At the r²SCAN level, RbCa2Cl5 (Immm) (at 6 GPa) shows a low-frequency dielectric constant of 6.0.
At the GGA-PBEsol level, tetragonal ZnCdSi2As4 (I-4, tetragonal) (remark: doubtful) shows a low-frequency dielectric constant of 15.5.
According to r²SCAN, orthorhombic PdRb2OSe (Imm2, orthorhombic) (remark: doubtful: differences from other cells or methods may come from unequal k-meshes, smearings or other settings) has a low-frequency dielectric constant of 9.0.
According to r²SCAN, triclinic Ga2AgLiSe3Te (P1, triclinic) (constrained to the LiAgAl2Se3Te lattice) has a low-frequency dielectric constant of 9.5.
According to r²SCAN, rhombohedral RbClF2 (R-3m, rhombohedral) has a low-frequency dielectric constant of 5.9.
At the GGA-PBEsol level, triclinic Cd2Zn3BeS4Se2 (P1, triclinic) shows a low-frequency dielectric constant of 9.7.
According to GGA-PBEsol, rhombohedral CdPb3STe3 (R3m, rhombohedral) (remark: doubtful) has a low-frequency dielectric constant of 113.4.
At the r²SCAN level, tetragonal Mg2CaH6 (P4/mmm, tetragonal) (+1.6% equibiaxial strain in (110)) shows a low-frequency dielectric constant of 13.4.